Calculated properties

formula & symmetry & system & functional & result \\
\hline
TaW2Mo4 & I4mm & neutral W vacancy (8-fold site), 35-atom cell & PBEsol & electronic DOS in a window of about ±0.4 eV centered on the Fermi energy 0.597 states/eV per atom \\
trigonal CsScMnBr$_6$ & No. 149 & (11$\bar{2}$0) slab, 13.6 Å thick layer & optB88-vdW & calculated E$_{gap}$ 2.03 eV \\
orthorhombic MgRuGa & No. 38 & (100) slab, 14.7 Å thick layer & PBEsol & calculated E$_{gap}$ 0.00 eV \\
monoclinic NiVO$_4$ & No. 12 & (001) slab, 18.0 Å thick layer & HSE06 & highest spin magnetic moment among all atomic sites 1.016 μB \\
CaPd3Al2 & P6/mmm & - & HSE06 & calculated E$_{gap}$ 0.00 eV \\
hexagonal Nb$_2$BAs & No. 194 & (11$\bar{2}$0) slab, 6.7 Å thick layer & r2SCAN & specific surface energy 2.72 J m⁻² \\
cubic MgTe & No. 225 & - & HSE12 & G$_{VRH}$ 34.08 GPa; VRH-averaged elastic modulus E 83.72 GPa; second-order elastic constant C$_{11}$ 97.99 GPa; second-order elastic constant C$_{12}$ 28.00 GPa; second-order elastic constant C$_{44}$ 33.49 GPa; Poisson's ratio (Hill) 0.228 \\
trigonal Hf$_2$Zr$_3$MoN$_6$ & No. 157 & neutral molybdenum on the hafnium site (Mo$_\text{Hf}$), 36-site supercell, all Δμ = 0 relative to the elemental phases & r2SCAN & formation enthalpy 3.64 eV \\